DFT results

Compound	Symmetry	System	Method	Remark	Result
hydroxylated α-cristobalite SiO$_2$(101) (single silanols, 4.9 OH/nm²)	-	band of the bend of OH bonded to Si and Zn (one mode per cell) at the reacting site before the step Zn-O-H* + Hf(NMe2)4 → Zn-O-Hf(NMe2)3* + HNMe2 (earlier: ZnMe2 binds at O-H and loses Me as CH4, then H2O replaces the grafted group's Me with OH, releasing CH4), computational cell 1.6 nm² in area	r2SCAN+rVV10	not checked against measurements	IR intensity per cell from the dynamic dipole normal to the surface 34 km/mol
BN	F-43m	C on N's site next to O on N's site, charge +1, spin 1/2, about C1 symmetry, nucleus: N with 4 B at 1.56 to 1.59 Å, 2.5 Å from the atom with the most spin	DD-PBE0 on HSE06 geometries	-	isotropic hyperfine parameter A$_{iso}$ of ¹⁴N 7.36 MHz; ¹⁴N anisotropic hyperfine constant b (A∥ = a + 2b) 4.01 MHz; ¹⁴N nuclear quadrupole coupling constant 0.48 MHz; site spin magnetisation (Voronoi-cell integration) 0.063 electrons
bare Pd(111)	-	intact adsorbed HfCp(NMe2)3, coverage 0.95 per nm²	r2SCAN on r2SCAN+rVV10 geometries	-	work function (WF) of the surface with the adsorbed species 3.31 eV
cation–anion codoped Pca2₁ Hf$_{0.5}$Zr$_{0.5}$O$_2$ (Sc on 6.25% of cation sites, H on 3.12% of anion sites)	-	fully relaxed, one Hf$_{15}$Zr$_{15}$Sc$_2$O$_{62}$H$_2$ SQS, uniform switching through the tetragonal P4_2/nmc structure	r²SCAN	not checked against measurements	polarization switching barrier 60.9 meV per formula unit; relative energy of the reversed state (initial state = 0, dopants not redistributed) 7.4 meV per formula unit; P$_s$ along c (ΔP/2) 49.6 μC/cm2
GaN(10-10) (bare)	-	band of the antisymmetric Ga-N stretch of N bonded to three Ga and Hf (mixed with the skeletal bend at Ga bonded to four N; the 3rd highest in wavenumber of 3 such; 3 modes per cell) at the reacting site after the step Hf(NMe2)4 → Hf(NMe2)3* + NMe2*, computational cell 1.0 nm² in area	PBEsol	the product may have lower forms	intensity-weighted mean harmonic frequency 478 cm⁻¹
Al(CH$_3$)F$_2$(a) → Al(CH$_3$)F(a) + F(a) on the Rh(100) facet	-	-	rev-vdW-DF2	-	d$_{TS}$(Al-F), breaking bond 2.50 angstrom; absolute value of the transition-state imaginary frequency, frozen slab 159 cm⁻¹; q$_{ads}$(TS), net Bader charge 0.00 e; ZPE correction to E$_a$,fwd -0.03 eV
H interstitial near the SiO$_2$/4H-SiC(11-20) interface	-	within amorphous SiO$_2$, 2.2 Å off interface 1, attached to 1 O in charge state q = +1, to 1 O in charge state q = -1	HSE06	one site in one model; the defect moves or rebonds away from this site; the H stays a proton, with its electrons on the stack's own atoms; this method missed its lab check	isotropic Si-29 hyperfine coupling constant of the atom with the largest spin density, charge state 0 -820.9 MHz
interstitial O near the interface of SiO2 on Si0.5Ge0.5(001) strained to Si	-	0.9 Å into the Si0.5Ge0.5 from interface 2, bonded to 1 Ge + 1 Si at charge 0, bonded to 2 Si at charge -2	r²SCAN	one site in one model; one charge is only metastable; its rebonding leaves an atom further out short of a bond; its depth differs with its charge; the same calculation in HSE06 missed its lab check	Fermi level position above the Si$_{0.5}$Ge$_{0.5}$ VBM where the stable charge state changes between 0 and -1 1.23 eV; Fermi level position above the Si$_{0.5}$Ge$_{0.5}$ VBM where the stable charge state changes between 0 and -2 0.93 eV; Fermi level position above the Si$_{0.5}$Ge$_{0.5}$ VBM where the stable charge state changes between -1 and -2 0.62 eV